DFT results

TiN(001)/P4mm-PbTiO3(001)/TiN(001) capacitor under short-circuit boundary conditions, 17 cation planes thick, ending in TiO2, rock-salt TiN strained to fit the film, abrupt single-domain model, at the interface that the polarization points away from; r2SCAN+rVV10 (remark: not checked against measurements; the electrode is strained by up to 8.1%); areal density of contacts from the film's O to the electrode's Ti 13.3 per nm²; shortest length of contacts from the film's O to the electrode's Ti 2.00 Å; mean length of contacts from the film's O to the electrode's Ti 2.00 Å; areal density of contacts from the film's Ti to the electrode's N 6.6 per nm²; shortest length of contacts from the film's Ti to the electrode's N 2.32 Å; mean length of contacts from the film's Ti to the electrode's N 2.32 Å
AlAs, C incorporated on the Al sublattice (C(Al)), neutral charge state, 1 unpaired electron, defect concentration 1 × 10²⁰ cm⁻³; r2SCAN + T-matrix and Boltzmann transport (remark: this method missed its lab check; leaves out scattering by the defect's spin or reorientation; the change in the bonds probably reaches beyond the atoms calculated); lattice thermal conductivity at 300 K (with only the defect's mass change) 91.2 W/(m K); lattice thermal conductivity at 300 K (with only the defect's force-constant change) 53.2 W/(m K)
wurtzite Al0.67Sc0.33N with Ga on 8.33% of the cation sites, (0001) film at +3% biaxial strain, one quasi-random Al28Sc16Ga4N48 cell; r2SCAN+rVV10 (remark: not checked against measurements); longitudinal sound speed along c at open circuit 8.14 km/s
gaseous Mo(OH)2, name: dihydroxomolybdenum; binary-encounter-Bethe (BEB) theory on Hartree-Fock orbitals with an ωB97M-V threshold (remark: not checked against measurements; Hartree-Fock's electronic state may differ from DFT's); electron-impact ionization rate coefficient (Maxwellian electrons, kT = 2 eV) 3.7e-16 m³/s; electron-impact ionization rate coefficient (Maxwellian electrons, kT = 3 eV) 2.3e-15 m³/s; electron-impact ionization rate coefficient (Maxwellian electrons, kT = 5 eV) 1.3e-14 m³/s; electron-impact ionization rate coefficient (Maxwellian electrons, kT = 10 eV) 6e-14 m³/s
HF2⁻-mediated Si–N bond scission in the SiCN model cluster Si(NH2)3-N(CH3)SiH3 in water, with 3 extra explicit water molecules and 1 M etchant, via an associative route; r2SCAN-D4/SMD//B3LYP-D4 (remark: this method missed its lab check; in ωB97M-V/SMD it lies below a neighboring minimum, so is no barrier from that side); Gibbs energy of the second transition state relative to the separated reactants (H transfer, 25 °C) 22.6 kJ/mol; Gibbs energy of the third transition state relative to the separated reactants (H transfer, 25 °C) 25.5 kJ/mol
fragmentation pathway [ScCl2(SH)]⁺ → ScCl(SH) + [Cl]⁺ (gas phase); ωB97M-V//ωB97X-D3(BJ) (remark: not checked against measurements); dissociation energy at 0 K 8.48 eV
gaseous MgHEt, name: ethylhydridomagnesium; ωB97M-V without VV10//ωB97X-D3(BJ); dipole moment 0.55 D
h-BN (P63/mmc), Br incorporated on the N sublattice (Br(N)); r2SCAN+rVV10 with HSE06 band edges (remark: such peaks were too low in GaN); emission peak if radiative (electron capture at charge +1) 2.24 eV